Simulation summary

Crystal & Symmetry & Case & Method & Remark & Result & measured \\
\hline
Mo₆BiSe₈ (molybdenum bismuth selenide) & R3̄ & molybdenum-site titanium (Ti_Mo), substituted fraction x = 1/12 & MS-PBEl & doubtful: it includes the strain energy of another functional's geometry & substitution energy -0.92 eV & - \\
CrGeO4 & I41md & - & r2SCAN & - & lattice constant a 6.210 Å; lattice constant c 5.827 Å & - \\
AlIn₃AsSb₃ & P3m1 & aluminum-site cadmium (Cd_Al), substituted fraction x = 1/4 & PBEsol & - & density of states within about 0.4 eV of the Fermi level 0.172 states/eV per atom & - \\
Ta₂NbWS₈ (tantalum niobium tungsten sulfide) & P3m1 & - & HSE06 & - & density of states within about 0.4 eV of the Fermi level 0.439 states/eV per atom & - \\
MgMnBi2S4Cl2 & C2/m & - & r²SCAN+rVV10 & not the ground state & largest spin moment on one atom 4.421 μB & - \\
Ga₂CuAsSe₂ & Cmc2₁ & - & r2SCAN & - & electron effective mass 0.07 electron masses & - \\
Zn₆Hg₂S₅Se₃ & R3m & selenium-site chlorine (Cl_Se) (site 1 of 3), substituted fraction x = 1/9 & HSE06 & - & theoretical widest gap near the Fermi level 0.583 eV; theoretical gap between filled and empty levels 0.000 eV & - \\
BiTeO4 & Cc & neutral Te-on-Bi antisite (8-fold site), 24-atom cell, from the pure elements & r²SCAN+D4 & doubtful: it includes the strain energy of another functional's geometry & formation energy 3.01 eV & - \\
Zr6C5O & C2/m & N substituting for C (site 1 of 3), 1 in 20 & r²SCAN+SOC & - & density of states within about 0.4 eV of the Fermi level 0.218 states/eV per atom & - \\
HfZr₃P₄ (hafnium zirconium phosphide) & P3m1 & neutral phosphorus vacancy defect (v_P) (site 3 of 4), supercell of 32 atoms & OFR2 & - & density of states within about 0.4 eV of the Fermi level 0.421 states/eV per atom & - \\
Ir-In compound IrIn₆ & P4/mmm & indium-site germanium (Ge_In) (site 1 of 3), substituted fraction x = 1/24 & r2SCAN & - & lattice constant a 4.722 Å; lattice constant c 7.419 Å; mean distance from the doped site to its 12 nearest neighbours 3.239 Å; change in volume per atom -1.935 % & - \\
Nb₂BAs & P6₃/mmc & (112̄0) slab, 6.7 Å thick film & PBEsol & - & surface energy 2.91 J/m² & - \\
MgCuZn₂Se₄ (magnesium copper zinc selenide) & I4̄2m & (100) slab, 5.6 Å thick film & PBEsol & - & work function 3.95 eV & - \\
Ba₂InReO₆ (barium indium rhenium oxide) & Fm3̄m & indium-site thallium (Tl_In), substituted fraction x = 1/4 & r²SCAN+D3(BJ) & - & density of states within about 0.4 eV of the Fermi level 0.151 states/eV per atom; spin polarisation near the Fermi level 79.18 %; net spin moment of the cell 6 μB; largest spin moment on one atom 1.684 μB & - \\
zinc-blende BP & F4̄3m & - & r2SCAN & - & lattice constant a 4.532 Å & a = 4.54 Å (300 K) \\
Ir-Pt-Al-Co compound Ir₄Pt₂AlCo₅ & I4/mmm & - & PET-OMat-S (machine-learned potential) & - & bulk modulus 160 GPa & - \\
Sr-Mg-Y compound SrMg₂Y & P4/mmm & (110) slab, 8.4 Å thick film & TASK & - & work function 2.91 eV & - \\
Sc-Pd-Ag compound ScPd₁₄Ag & P4/mmm & neutral scandium on the palladium site (Sc_Pd) (site 3 of 5), 32 atoms per supercell, pure elements as reference & BEEF-vdW & doubtful: it includes the strain energy of another functional's geometry & formation energy -3.17 eV & - \\
Mn₂ZnO₆ (manganese zinc oxide) & P3̄1m & (101̄0) slab, 12.4 Å thick film & PBEsol & - & density of states within about 0.2 eV of the Fermi level 0.302 states/eV per atom; spin polarisation near the Fermi level 99.99 %; largest spin moment on one atom 2.199 μB & - \\
Co-Ni-Ga compound CoNi₂Ga₆ & P3̄m1 & (101̄0) slab, 3.5 Å thick film & PBEsol & - & density of states within about 0.2 eV of the Fermi level 0.571 states/eV per atom & - \\
Ba2N2F & C2/c & (010) surface, 4.1 Å film & r²SCAN+SOC & - & work function 1.24 eV & - \\
Mg2ZrO4 & C2/m & (010) surface, 5.0 Å film & optB86b-vdW & doubtful: it includes the strain energy of another functional's geometry & surface energy 1.81 J/m² & - \\
HfTaC₂ (hafnium tantalum carbide) & R3̄m & neutral tantalum vacancy defect (v_Ta), 28 atoms per supercell, pure elements as reference & LDA & doubtful: it includes the strain energy of another functional's geometry & formation energy 6.84 eV & - \\
Zr-Ni-Zn compound ZrNi₈Zn₃ & P3m1 & neutral zirconium on the nickel site (Zr_Ni) (site 2 of 4), supercell of 36 atoms & LDA & - & density of states within about 0.4 eV of the Fermi level 0.871 states/eV per atom & - \\
La4Y2Sb3P & Amm2 & - & r2SCAN & - & formation energy -1.27 eV per atom & - \\
Sb₄SSe₃Te₂ & Cm & - & HSE06+D3 & - & lattice constant a 7.044 Å; lattice constant b 4.067 Å; lattice constant c 19.84 Å & - \\
Cu-Zn-Al compound Cu₂ZnAl₂ & Pmmn & (100) slab, 6.1 Å thick film & r²SCAN+rVV10 & doubtful & work function 4.58 eV & - \\
La-Sc-Pd-Ga compound LaScPd₂Ga₂ & P3̄m1 & (101̄0) slab, 11.5 Å thick film & r²SCAN+SOC & - & surface energy 1.55 J/m² & - \\
PtVMoSe₆ (platinum vanadium molybdenum selenide) & Cm & two-dimensional (2D) nanosheet, 1 monolayer & HSE06 & - & theoretical band gap 0.00 eV & - \\
RaSrBr₄ (radium strontium bromide) & R3̄m & neutral bromine vacancy defect (v_Br) (10-fold site), supercell of 24 atoms & ωB97X & - & theoretical widest gap near the Fermi level 5.164 eV; theoretical gap between filled and empty levels 2.873 eV; net spin moment of the cell 1 μB; largest spin moment on one atom 0.031 μB & - \\
In4GaAs2Sb3 & Imm2 & (100) surface, 8.9 Å film & r²SCAN+D3(BJ) & - & electron affinity 3.92 eV & - \\
YPtPdIn & F-43m & - & LDA & - & density of states within about 0.2 eV of the Fermi level 0.481 states/eV per atom; mean Fermi velocity 7.055 10⁵ m/s & - \\